Simulation summary

| compound | space group | functional | result |
|---|---|---|---|
| CLa3Sb | Cmcm, no. 63 | r²SCAN+rVV10 | Fermi-level density of states g(E_F) in the presence of SOC 0.64 per eV per atom |
| BaAu2In2 | C2/m | r²SCAN | Fermi-level density of states g(E_F) in the presence of SOC 0.50 per eV per atom |
| Ca2Ir4GaP3 | P-4m2 | r²SCAN | Fermi-level density of states g(E_F) in the presence of SOC 0.28 per eV per atom |
| Ga4Ir5Ni | P4/mmm, no. 123 | r²SCAN | Fermi-level density of states g(E_F) in the presence of SOC 0.33 per eV per atom |
| AlMn2Pt3 | Cmmm, no. 65 | r²SCAN | Fermi-level density of states g(E_F) in the presence of SOC 0.21 per eV per atom; cohesive energy with SOC 5.09 eV atom⁻¹ |
| AlSbTa6 | Pm-3, no. 200 | r²SCAN | Fermi-level density of states g(E_F) in the presence of SOC 1.33 per eV per atom |
| I8Mn3Na | R-3m, no. 166 | r²SCAN+U+rVV10 | Fermi-level density of states g(E_F) in the presence of SOC 0.68 per eV per atom |
| Sb3SrZn3 | P6_3/m, no. 176 | r²SCAN+rVV10 | Fermi-level density of states g(E_F) in the presence of SOC 0.36 per eV per atom |
| HfZrCSe | P63mc | r²SCAN | Fermi-level density of states g(E_F) in the presence of SOC 0.16 per eV per atom |
| LaWN3 | Amm2 | r²SCAN | Fermi-level density of states g(E_F) in the presence of SOC 0.06 per eV per atom; cohesive energy with SOC 6.36 eV atom⁻¹ |
| GaIrNb | P-62m, no. 189 | r²SCAN | Fermi-level density of states g(E_F) in the presence of SOC 0.39 per eV per atom |
| Au4Cu5Zn | C2/m, no. 12 | r²SCAN | Fermi-level density of states g(E_F) in the presence of SOC 0.30 per eV per atom |
| Ce2N6ReTa | P2_1/c, no. 14 | r²SCAN | Fermi-level density of states g(E_F) in the presence of SOC 0.59 per eV per atom |
| In2Pt9Ti | P4/mmm, no. 123 | r²SCAN | Fermi-level density of states g(E_F) in the presence of SOC 0.54 per eV per atom |
| InPt4Sc2Si | Amm2, no. 38 | r²SCAN | Fermi-level density of states g(E_F) in the presence of SOC 0.24 per eV per atom |
| Cu4Au3Zn4 | Immm | r²SCAN | Fermi-level density of states g(E_F) in the presence of SOC 0.25 per eV per atom |